Compound  Case  Theory  Remark  Result
acetone adsorbed on bare TiN(100)  adsorbed as the whole molecule, 0.86 per square nanometre  r2SCAN+rVV10  -  shortest C_ads–Ti_surf bond distance 2.26 angstrom; shortest O_ads–Ti_surf bond distance 1.83 angstrom; largest-magnitude change in C-O bond length on adsorption (signed) 0.235 angstrom; largest Δd(C-C) on adsorption 0.012 angstrom; largest-magnitude change in C-H bond length on adsorption (signed) 0.010 angstrom
gas-phase reaction BF3(OMe2) → BF3 + Me2O  -  a collision-limit estimate on r2SCAN-D4//PBE0-D3(BJ)  not checked against measurements  upper bound on log10(k∞/s⁻¹) at 200 °C 11.3; upper bound on log10(k∞/s⁻¹) at 300 °C 12.4
gaseous HfBr3  name: hafnium tribromide  binary-encounter-Bethe (BEB) theory on Hartree-Fock orbitals with an ωB97M-V threshold  not checked against measurements; Hartree-Fock's electronic state may differ from DFT's  electron-impact total ionization cross section (TICS) at 50 eV 15.3 Å²; electron-impact total ionization cross section (TICS) at 70 eV 15.5 Å²; electron-impact total ionization cross section (TICS) at 100 eV 14.5 Å²; electron-impact total ionization cross section (TICS) at 200 eV 11.0 Å²; electron-impact total ionization cross section (TICS) at 500 eV 6.19 Å²; electron-impact total ionization cross section (TICS) at 1000 eV 3.69 Å²
beta-Si3N4 (0001) surface, 6.0 NH2/nm² + 6.0 NH/nm²  reaction N-H* + MoCl5 → N-MoCl4* + HCl (first ligand exchange), 1.50 nm² slab cell  rev-vdW-DF2//r2SCAN+rVV10  r2SCAN+rVV10 missed its lab check on barriers; a lower path may exist; includes a rearrangement after desorption  maximum uphill energy along the full pathway through desorption, from any state to any later one 0.48 eV